derived from perturbation theory for the dielectric response (r2SCAN) run on Ba2SmInSe5 (Cmc21) finished: largest principal refractive index = 2.55, mean Born charge of In = 2.78 e